Computed values

When intermetallic NbMn$_8$Co$_3$ in P3m1 is calculated with DFT-r2SCAN (remark: doubtful), the net magnetic moment is 1.69 μB/atom.